{"compound": "Ba4LaTiNb3O15", "space_group": "P3m1", "method": "r²SCAN", "Vzz at the La nucleus [×10²¹ V/m²]": -5.06, "(Vxx − Vyy)/Vzz at the La site": 0.00, "size of the La NMR quadrupolar coupling CQ [MHz]": 25.2, "maximum lanthanum nuclear quadrupole resonance (NQR) frequency [MHz]": 5.40, "Vzz at the Ti nucleus [×10²¹ V/m²]": 1.77, "(Vxx − Vyy)/Vzz at the Ti site": 0.00}